Calculated properties

Within HSE06, Ca₅PdAg₄ in P4/mmm is found to have a DOS within ~0.2 eV of EF of 0.524 states/eV per atom.
Ti substituting for Zr in Zr2Fe2In in P4/mbm (1 in 12) was studied in PBEsol, where its substitution energy E_sub equals 0.30 eV.
A neutral vacancy on the As sublattice in GaB₂As₂Sb in Cm (30-atom cell) was studied in r2SCAN+SOC (remark: doubtful: a label or description may not fit the structure that was computed), where its DOS within ~0.4 eV of EF equals 0.142 states/eV per atom.
A neutral Al vacancy (next to 2 As and 2 P) in Al2PAs in C2 (36-atom cell, from the pure elements) was studied in HSE06 (remark: doubtful: it includes the strain energy of another functional's geometry), where its ΔEf equals 4.48 eV.
Within LDA, Ti₃Al₇ in C2/m (remark: doubtful: it includes the strain energy of another functional's geometry) is found to have an E_f of -0.44 eV/atom.
Within vdW-DF, an Au-for-Hg substitution (next to 2 Se and 2 Te) in Hg₃SeTe₂ in Imm2 (1 in 15) (remark: doubtful: it includes the strain energy of another functional's geometry) is found to have a substitution energy E_sub of 1.40 eV.
A neutral vacancy on the Cu sublattice (site 3 of 3) in AgCu₇ in Cmmm (32-atom cell) was studied in HSE12, where its DOS within ~0.4 eV of EF equals 0.214 states/eV per atom.
A Pb-for-As substitution (5-fold site) in LaAs₅ in P2₁/m (1 in 30) was studied in PBEsol, where its substitution energy E_sub equals 0.58 eV.
Within MS1, Ca₇Mg₂SN₅ in P1 (middle pair) (remark: doubtful: it includes the strain energy of another functional's geometry) is found to have a defect pairing energy (negative when pairing is favourable) of 0.585 eV.
InGa4AlN6 in P3 was studied in r2SCANh, where its calculated E_gap equals 2.90 eV.
Within r2SCAN, Sc₃O in P6₃22 is found to have a DOS within ~0.2 eV of EF of 1.263 states/eV per atom.
Within SevenNet-0 (machine-learned potential), a neutral vacancy on the Ti sublattice in Ti₄P₃ in I4̄3d (28-atom cell, P-rich) is found to have a ΔEf of -0.11 eV.
Pd₂Au₆Al(110) surface in C2/m (5.8 Å film) was studied in HSE06, where its calculated E_gap equals 0.00 eV.
Within HSE06, CsScHgF₆ in P312 (remark: doubtful) is found to have a c-axis lattice parameter of 6.274 Å.
The (11-20) surface of La2PtAl in R3m (6.8 Å film) was studied in HSE06, where its calculated E_gap equals 0.00 eV.
Within r2SCAN, PdNi₂P(001) surface in Cmcm (6.5 Å film) is found to have an electron work function of 4.00 eV.
A neutral Ge self-interstitial in SrCuGe in P4/nmm (24-atom cell, from the pure elements) was studied in PET-OMat-S (machine-learned potential), where its ΔEf equals 1.14 eV.
Within PBEsol, the (100) surface of MnNiCu2 in I4/mmm (3.5 Å film) is found to have an electron work function of 4.44 eV.
Within PET-MAD-S 1.6 (machine-learned potential), a Cd-for-Ag substitution in PtAg₃ in Pm3̄m (1 in 24) is found to have a substitution energy E_sub of -0.77 eV.
PrY₃Cu₈P₈ in I4mm was studied in PET-OMat-S (machine-learned potential), where its average volume per atom equals 16.0 Å3/atom.
Within MACE-MPA-0+D3(BJ) (machine-learned potential), an In-for-Si substitution in BaSi₂ in P4₃32 (1 in 16) is found to have a substitution energy E_sub of 0.32 eV.
The (001) surface of V2O3 in C2/m (12.9 Å film) was studied in r2SCAN, where its electron work function equals 3.45 eV. Measurements on V2O3 (R-3c) find a work function of 4.9 eV (photoemission spectroscopy).
A (001) surface slab of La₃RhSe₂ (about 9 Å thick (on the ordered crystal's own axes), with Te for the outermost Se) was studied in LDA, where its electron work function equals 3.79 eV.
A neutral Au-on-Pt antisite in PtAu in P6₃/mmc (48-atom cell) was studied in r2SCAN, where its DOS within ~0.4 eV of EF equals 0.595 states/eV per atom.